Calculations on the (110) face of Al2NiRu (space group P4/mmm) (8.4 Å slab) with r2SCAN meta-GGA yield a N(E) within ~0.2 eV of EF of 0.489 states/eV per atom.